DFT results

Q: What does r2SCAN give for alpha-uranophane (CaU2Si2O10(OH)2·5H2O)?
A: The distance to the next valence band is 0.06 eV.

Q: What does r2SCAN give for SnGe2TeSe2 (space group Cmc21)?
A: The r2SCAN gap without the coupling is 0.62 eV.

Q: What does r2SCAN+rVV10 give for C17H18N4S (space group P-1)?
A: The field gradient Vzz (S) is 20.8 ×10²¹ V/m², the field gradient's asymmetry (S) is 0.71, the quadrupole coupling size (S) is 34.9 MHz and the highest NQR line (S) is 18.8 MHz.

Task: estimate the r2SCAN result for CaZnIrO5 (space group C2/c).
Answer: mean Bader basin volume (Ca) 12.3 Å³, mean Bader basin volume (Zn) 10.3 Å³, mean Bader basin volume (Ir) 10.6 Å³ and mean Bader basin volume (O) 13.1 Å³

Task: estimate the r2SCAN result for La2CoRh4P3 (space group P-4m2).
Answer: magnetic moment 0.2 μB per atom

Q: What does r2SCAN give for YIr2AlB (space group Cmcm)?
A: The states at the Fermi level per eV per atom of its element (Y 4d) is 0.49, the states at the Fermi level per eV per atom of its element (Ir 5d) is 0.38, the states at the Fermi level per eV per atom of its element (Al 3p) is 0.30 and the states at the Fermi level per eV per atom of its element (B 2p) is 0.22.

Q: What does r2SCAN give for AgNi2S3 (space group P-3m1)?
A: The permittivity at 633 nm (ε1) is 5.4 and the permittivity at 633 nm (ε2) is 22.

Task: estimate the r2SCAN result for Ca2Ni3Al9 (space group C2/c).
Answer: resistivity times mean free path along worst axis 66.3 ×10⁻¹⁶ Ω m²

Q: What does r2SCAN give for Ti2Nb4Mo3 (space group P-3m1)?
A: The mean Bader basin volume (Ti) is 11.2 Å³, the mean Bader basin volume (Nb) is 17.2 Å³ and the mean Bader basin volume (Mo) is 19.9 Å³.

Task: estimate the r2SCAN result for Ni8ZnSi2 (space group C2/m).
Answer: electrons per atom (filled shells, Ni 3d) 8.9, band centre from the Fermi level (filled shells, Ni 3d) -2.02 eV, electrons per atom (filled shells, Zn 3d) 10, band centre from the Fermi level (filled shells, Zn 3d) -7.34 eV, electrons per atom (filled shells, Si 3p) 3.1 and band centre from the Fermi level (filled shells, Si 3p) -5.08 eV

Task: estimate the r2SCAN result for Ca2Ac3NpN6 (space group P-1).
Answer: magnetisation 0.11 T

Task: estimate the r2SCAN + SOC result for SrLa3MgAlO8 (space group Amm2).
Answer: valence spin splitting 19 meV and conduction spin splitting 0.00 meV

Q: What does r2SCAN give for Ca3MnN3 (space group P63/m)?
A: The gap slope with pressure is -2.1 meV/GPa, the theoretical gap slope with log volume is 0.18 eV, the theoretical least direct gap slope with log volume is 0.18 eV, the log moment slope with log volume is 0.50 and the hydrostatic bulk modulus is 86.9 GPa.

Task: estimate the r2SCAN result for BaAg2CrS4 (space group I222).
Answer: site moments (Cr) 1.91 μB and site moments (S) -0.04 μB

Q: What does r2SCAN+U give for AlVSbO6 (space group P42nm)?
A: The gap slope with pressure is 2.4 meV/GPa, the theoretical gap slope with log volume is -0.56 eV, the theoretical least direct gap slope with log volume is -0.36 eV, the log moment slope with log volume is 0.53 and the hydrostatic bulk modulus is 235 GPa.

Task: estimate the r2SCAN+rVV10 result for Cs2Rb2ZnBi2 (space group R-3m).
Answer: field gradient Vzz (Cs) 0.75 ×10²¹ V/m², field gradient's asymmetry (Cs) 0.00, quadrupole coupling size (Cs) 0.062 MHz, highest NQR line (Cs) 0.013 MHz, field gradient Vzz (Rb) 4.78 ×10²¹ V/m² and field gradient's asymmetry (Rb) 0.00